crystal  space group  case  experimental value  method  remark  result
InGaO3  R32  -  InGaO3 (β-Ga2O3 type, C2/m): band gap 3.3 eV (approximate)  GW (G0W0@PBEsol)  -  computed band gap 2.63 eV
MgZnGe2O4  Cm  -  -  GGA-PBEsol  -  cell volume per atom 12.8 A^3/atom
Ga3AlP3As  Cm  +3% equibiaxial strain in (010)  -  MACE-MPA-0 (machine-learned potential)  -  cell volume per atom 22.4 A^3/atom
SnO  P6_3mc  -  -  LDA  doubtful  relative energy vs. the Cmc21 polymorph 309.8 meV atom⁻¹
L12 Pt3Ga  Pm-3m  -  -  GGA-PBEsol  -  mean density of states in a window of roughly ±0.2 eV centred on E_F 0.622 states/eV per atom; mean magnitude of the group velocity on the Fermi surface 3.544 10⁵ m/s; modulus of rigidity (Hill average) 94.50 GPa; Hill Young's modulus E_H 251.7 GPa; C11 346.3 GPa; C12 200.4 GPa
Ba3Ti2SnO9  Cmmm  +0.75% equibiaxial strain in (010)  -  GGA-PBEsol  -  computed E_g^dir 2.363 eV
cubic MoC  -  -  MoC (phase not stated): Poisson's ratio 0.2038 (298 K, sample density 7.60 g/cm3, not fully dense)  SevenNet-0 (machine-learned potential)  -  modulus of rigidity (Hill average) 37.13 GPa; Hill Young's modulus E_H 107.7 GPa; C11 475.7 GPa; C12 295.5 GPa; C44 18.50 GPa; isotropic Poisson ratio (VRH) 0.450
TiSiS4  P2  -  -  r²SCAN  -  direction-averaged hole mass m_h (harmonic mean) 1.018 m₀
MgPb  Pmma  -  -  revPBE  -  cell volume per atom 27.3 A^3/atom
ZnSe  P6_222  -  ZnSe (F-43m): band gap 2.7 eV (bulk)  LDA  -  computed band gap 0.49 eV
TiTaNbN3  Pmm2  +1% strain applied along the [001] axis  -  PET-MAD-S 1.6 (machine-learned potential)  -  cell volume per atom 10.5 A^3/atom
LiGaCl4  C2/m  +1.5% strain applied along the [010] axis  -  PET-OMat-S+D3(BJ) (machine-learned potential)  -  E(ε) − E(0) 0.895 meV atom⁻¹; uniaxial stress σ (positive in tension) 0.885 GPa